F₄MnNi (space group Cmmm) (+0.75% biaxial strain in the (100) plane) was studied in DFT-PBEsol, where its maximum local spin moment equals 4.425 μ_B, its elastic strain energy equals 0.749 meV/atom and its mean in-plane stress σ_∥ (positive = tensile) equals 1.903 GPa.

Within DFT-r2SCAN, CdMnO₄V (space group Cmcm) is found to have a maximum local spin moment of 4.400 μ_B.